Calculated properties

Calculations on La on Hf's site next to interstitial Li in monoclinic HfO2 (space group P21/c) (charge +2, spin 1, about C1 symmetry, nucleus: Hf with 7 O at 2.04 to 2.20 Å and 1 Li at 2.51 Å, 2.08 Å from the atom with the most spin) with DD-PBE0 on HSE06 geometries yield a Voronoi spin population of the atom of -0.019 electrons.
Calculations on the etch step (*N)(*O)2Si(OH) + H2O(g) + H2O(g) → (*N)(*O)Si(OH)2 + *OH + H2O(g) (H2O breaking the Si-O back bond, with a second H2O as the proton's relay) on amorphous Si2N2O with 1.7 NH2, 3.4 OH and 3.4 NH per nm² (at the Si that starts bonded to O at 1.62, O at 1.63, O at 1.63 and N at 1.71 Å, whose 1.63 Å bond breaks, 1.18 nm² cell) with HSE06-D3(BJ)//r2SCAN+rVV10 (remark: its edge-sharing tetrahedra may be unusually reactive; one patch of a glass that a learned potential made; one site of one small amorphous model; the surface is metastable, as it has a lower form) yield a calculated gap between the highest occupied and lowest unoccupied levels of the thin slab, surface states included, after the step and loss of any gaseous product of 5.11 eV, an E_HOMO − E_vac of the slab (after the step, any gaseous product desorbed) of -6.14 eV and a vacuum-referenced energy of the slab's lowest unoccupied state after reaction and desorption of any volatile product of -1.03 eV.